Calculated properties

Task: estimate the DFT (PBEsol) result for tetragonal ordered Cd0.8Zn0.2O (space group I4/mmm) (remark: doubtful).
Answer: DOS near EF (about ±0.2 eV) 0.054 states/eV per atom

Q: What does DFT (PBEsol) give for RuCoPtSi6 (space group Imm2) (+1% biaxial strain in the (100) plane)?
A: The computed energy gap is 0.00 eV.